Simulation summary

Sb3TeSe (P2/m) / PBEsol (remark: doubtful: the cells may differ in a second way, such as a distortion that only some of them made, so their differences needn't come from the stated change) / alloy formation enthalpy from the R-3m parent compounds Sb3Te2 and Sb3Se2: 7.492 meV atom⁻¹